r2SCAN predicts that GeSe2 (P-3m1) has a density of states at the Fermi energy of 0.180 states/eV per atom and a mean Fermi speed of 2.670 10⁵ m/s.

PW91+U gives CaCuO2 (No. 123) a density of states at the Fermi energy of 0.169 states/eV per atom and a mean Fermi speed of 6.947 10⁵ m/s.

r2SCAN+rVV10 predicts that Si2CGe (R3m) (+1.5% uniaxial strain along [0001]) has a density of states at the Fermi energy of 0.181 states/eV per atom, a mean Fermi speed of 7.285 10⁵ m/s, an E_strained − E_unstrained of 2.320 meV per atom and a uniaxial stress (tension positive) of 3.098 GPa.

PBEsol gives gamma'-MoC (P63/mmc) (on the lattice of MoN) (remark: doubtful) a density of states at the Fermi energy of 0.329 states/eV per atom.

rev-vdW-DF2 predicts that Si7C (P3m1) (+0.8% uniaxial strain along [11-20]) has a density of states at the Fermi energy of 0.062 states/eV per atom.

PBE gives RuCoPdSi6 (No. 107) a density of states at the Fermi energy of 0.393 states/eV per atom.

LDA gives MnSe (P63/mmc) (remark: not the ground state; doubtful) a density of states at the Fermi energy of 0.848 states/eV per atom, a mean Fermi speed of 2.796 10⁵ m/s and a spin polarisation in the vicinity of the Fermi level of -53.14 %.

MS2 predicts that LiLa3In4 (No. 107) has a density of states at the Fermi energy of 0.837 states/eV per atom.